Simulation summary

* Nb3B4 [Immm]: PET-OMat-S (machine-learned potential) (remark: without LO-TO splitting) top optical phonon 731 cm-1
* SnGe2 [P-3m1], -1% biaxial strain in the (0001) plane: r2SCAN+SOC density of states within about 0.2 eV of the Fermi level 0.028 states/eV per atom, energy relative to the unstrained cell 2.376 meV/atom, mean in-plane stress, positive in tension -1.437 GPa
* Ga₃Al₄P₇ [I-4m2, No. 119]: DFT-PBEsol energy of formation -0.5 eV/atom
* TiRuCu₂ [P4/mmm, No. 123]: DFT-PBEsol volume 13 Å³/atom
* V₂W₃ [R-3m, No. 166]: DFT-HSE06 density of states within about 0.2 eV of the Fermi level 0.450 states/eV per atom, shear modulus (Hill average) 95.64 GPa, Young's modulus (Hill average) 257.4 GPa, elastic constant C11 413.6 GPa, elastic constant C12 196.4 GPa, elastic constant C13 239.1 GPa
* TaWAs₂ [Imm2, No. 44]: DFT (LDA) energy of formation -0.3 eV/atom
* La2Co2AlSi [P4mm]: DFT (LDA) (remark: doubtful: it includes the strain energy of another functional's geometry) energy of formation -0.5 eV/atom
* Cs₃NaS [Pm-3m, No. 221]: SOGGA calculated band gap 0.3 eV